Within PET-MAD-S 1.6 (machine-learned potential), Nb4AsP3 (space group C2) ((010) in-plane biaxial strain of +1.5%) is found to have an energy relative to the unstrained cell of 6.921 meV/atom and a mean in-plane stress, positive in tension of 4.450 GPa.
In3GaBi4 (space group Cm) was studied in PW91 (remark: doubtful), where its density of states within about 0.2 eV of the Fermi level equals 0.095 states/eV per atom.
Within r²SCAN, ScGe2TaO6 (space group Fm-3m) (at a pressure of 1.5 GPa) is found to have a volume of 12.8 Å³ per atom.
Within GGA-PBEsol, FeCoB2 (space group P21/m) (-1.2% biaxial strain in the (010) plane) is found to have a longest distance from Fe to its first shell of neighbours of 2.108 Å and a strain normal to the (010) plane of 1.319 %.
Within MS2, Ti2N2ClBr (space group Pmm2) ((001) in-plane biaxial strain of +1.5%) is found to have a theoretical smallest direct gap of 0.900 eV.
Within GGA-PBE, SrCaZrTiO6 (space group P4/n) is found to have a volume of 12.8 Å³ per atom.
Fe12Pt3Pd (space group I4/mmm) (ε_[001] = +1%, uniaxial) was studied in GGA-PBEsol, where its mean transverse strain equals -0.430 %.
Within GGA-PBE, InGaPAs (space group P-4m2) ((110) in-plane biaxial strain of -1.2%) is found to have a lattice constant a of 4.126 Å, a lattice constant c of 11.61 Å, a density of 4.884 g/cm³, a mean distance to the nearest neighbour of 2.492 Å, a shortest distance from Ga to its first shell of neighbours of 2.436 Å and a longest distance from Ga to its first shell of neighbours of 2.482 Å.
InGa2As3 (space group I-4m2) (+2.4% biaxial strain in the (001) plane, other dimensions held) was studied in GGA-PBEsol, where its energy relative to the unstrained cell equals 11.87 meV/atom and its mean in-plane stress, positive in tension equals 3.107 GPa.
InGa7Se7S (space group P3m1) (+2% uniaxial strain along [11-20]) was studied in PBE+D3(BJ), where its mean transverse strain equals -0.474 %.
Within GGA-PBE, HfZr2Ti2O10 (space group R-3m) is found to have a hole mass (harmonic mean over directions) of 0.734 m_e.
Within PBE0@PBE, Sb2Se2Te (space group R-3m) ((0001) in-plane biaxial strain of +1%) is found to have a theoretical smallest direct gap of 0.837 eV.
Within HSE06@PBE, LiAgTaNbO6 (space group R3) is found to have a theoretical smallest direct gap of 4.093 eV.
HfTa2C3 (space group P-3m1) was studied in SevenNet-0 (machine-learned potential), where its volume equals 11.6 Å³ per atom.
Within GGA-PBEsol, TaVC2 (space group R-3m) is found to have an energy of formation of -0.57 eV per atom.
Zn2In2O5 (space group P63/mmc) (+2% biaxial strain in the (0001) plane) was studied in GGA-PBEsol, where its energy relative to the unstrained cell equals 8.630 meV/atom and its mean in-plane stress, positive in tension equals 5.352 GPa.
Within PET-OMAD-S (machine-learned potential), InSc5N6 (space group Cm) is found to have a lowest optical phonon at the zone centre (negative if imaginary) of 127.6 cm⁻¹.
Li3N (space group P6/mmm) ((0001) in-plane biaxial strain of -0.5%) was studied in GGA-PBEsol (remark: doubtful), where its mean electron mass equals 0.31 electron masses.
HfVO4 (space group P2_1/c) was studied in MACE-MPA-0 (machine-learned potential) (remark: without LO-TO splitting), where its top optical phonon equals 768 cm⁻¹.
Within r²SCAN, CdZnSi2O6 (space group R3) ((0001) in-plane biaxial strain of +4.5%) (remark: doubtful) is found to have a hole mass (harmonic mean over directions) of 2.054 m_e.
Within BLYP, TaWAs2 (space group Pmm2) is found to have a density of states within about 0.2 eV of the Fermi level of 0.410 states/eV per atom and a mean Fermi velocity of 4.351 10⁵ m/s.
Within MS2, Ag3BiS3 (space group R3c) is found to have a mean electron mass of 0.42 electron masses.
InGaAl2O6 (space group R3) was studied in LDA, where its hole mass (harmonic mean over directions) equals 1.800 m_e.
SnS2 (space group I-42d) was studied in GW (G₀W₀@PBE), where its theoretical band gap equals 2.61 eV. When SnS2 (phase not stated) is measured, the band gap is 2.18 eV (bulk).